Calculated properties

| Formula | Space group | Functional | ΔH<sub>f</sub> [eV/atom] |
|---|---|---|---|
| In<sub>2</sub>Ga<sub>2</sub>Sb<sub>3</sub>As | P3m1, #156 | LDA | -0.09 |